| Compound | Symmetry | Case | Functional | Result |
|---|---|---|---|---|
| Ru4FeAl3 | P4/mmm | -2.25% strain applied along the [001] axis | GGA-PBEsol | magnetic moment per atom 0.00 Bohr magnetons per atom |
| TiTaCo | Fmmm | (010) biaxial strain, ε = +4.5% | r²SCAN | mean atomic volume 15.5 Å³/atom |